Computed values

Crystal & Symmetry & Case & Functional & Remark & Result \\
\hline
TaRhCoPt & Pmmm & +1% uniaxial strain along [001], other dimensions held & PBEsol & - & DOS within ~0.2 eV of E_F 0.522 states/eV per atom; mean Fermi speed 3.245 10⁵ m/s; spin polarization near the Fermi level -24.93 %; maximum local spin moment 0.705 μB; magnetocrystalline anisotropy energy (MAE, easy axis positive) -0.037 meV atom⁻¹; magneto-crystalline anisotropy energy (MAE) per volume (positive values favour an easy axis) -0.430 MJ/m³ \\
As2Se5 (arsenic pentaselenide) & C2/m & - & optB88-vdW & - & DOS within ~0.2 eV of E_F 0.061 states/eV per atom \\
Mn2Ga2AlIn & Cm & - & r2SCAN & - & magnetic moment 0.76 μB per atom \\
C10H8Br2I2N2Pd & P-1 & - & HSE06 & - & calculated band-gap energy 2.92 eV \\
Ag2SiTe3 & Cm & - & PBEsol & - & cell volume per atom 29.6 Å^3/atom \\
ScYAsSb & R3m & - & r2SCAN & - & ρ 5.490 g/cm³; average nearest-neighbour interatomic distance 2.861 Å; cell length a 4.119 Å; length of lattice vector c 20.41 Å; average nearest-neighbor distance at the 6-coordinate Sc site 2.868 Å \\
Ti2Ag & I4/mmm & -2.25% uniaxial strain along [001] & HSE06 & - & DOS within ~0.2 eV of E_F 0.346 states/eV per atom; mean Fermi speed 5.504 10⁵ m/s; strain-induced change in total energy 1.095 meV atom⁻¹; uniaxial stress σ (positive in tension) -0.985 GPa \\
Rb2CuCrCl6 & P-3m1 & spins up-up-down & ωB97X & - & calculated band-gap energy 7.10 eV \\
Ni12AlP3 & P4/mmm & - & r2SCAN & - & DOS within ~0.4 eV of E_F 0.735 states/eV per atom \\
Mg2Hg3ZnS6 & P3m1 & - & HSE06 & - & calculated minimum direct energy gap 1.483 eV; harmonic mean of the directional hole effective masses 0.440 m_e \\
HfVSe2Te2 & P3m1 & at 1.5 GPa & rev-vdW-DF2 & - & cell volume per atom 24.0 Å^3/atom \\
Rb2ZnGeSe4 & P4/nbm & - & PET-OMAD-S (machine-learned potential) & - & S-wave velocity of the polycrystalline material 1.809 km s⁻¹; elastic-constant Debye temperature T_D 198.2 K \\
Mo2WN & P63/mmc & - & PET-OMat-S (machine-learned potential) & - & min. optical phonon freq. at Γ (imag. as negative) -63.83 cm⁻¹ \\
Nb2Co3Cu & R-3m & +2% biaxial strain in the (10-10) plane & HSE06 & - & calculated band-gap energy 0.00 eV \\
MgIrNiIn & F-43m & - & PBEsol & without LO-TO splitting & highest phonon wavenumber at q = 0 (without LO–TO splitting) 293 cm⁻¹ \\
Ni2CoCuIn2 & P3m1 & - & MACE-MPA-0 (machine-learned potential) & without LO-TO splitting & highest phonon wavenumber at q = 0 (without LO–TO splitting) 216 cm⁻¹ \\
Zr3GaC & Cmcm & - & MACE-MPA-0 (machine-learned potential) & - & min. optical phonon freq. at Γ (imag. as negative) 96.03 cm⁻¹ \\
Fe3N & P-6m2 & - & PBEsol & without LO-TO splitting & highest phonon wavenumber at q = 0 (without LO–TO splitting) 563 cm⁻¹ \\
Cu3AuAg6 & C2 & - & mBEEF & - & calculated band-gap energy 0.00 eV \\
GeCO4 & I-4 & - & RPA@r2SCAN & - & formation energy -1.40 eV atom⁻¹ \\
CoNi5Cu4 & P4/mmm & -0.8% uniaxial strain along [100] & r2SCAN & - & magnetic moment 0.39 μB per atom \\
NO2 (nitrogen dioxide) & P-1 & at 3 GPa & HSE06+D3 & - & calculated minimum direct energy gap 4.020 eV \\
Na2MnSnTe4 & P-4 & - & DD-PBE0 & - & reflectance at 589 nm 30.75 %; n(589 nm) 3.328; extinction coefficient at 589 nm 0.702; n(193 nm) 1.572; extinction coefficient at 193 nm 1.999 \\
Zr2Nb3CrN6 & P3m1 & spins ferromagnetic & PBEsol & - & formation energy -1.30 eV atom⁻¹ \\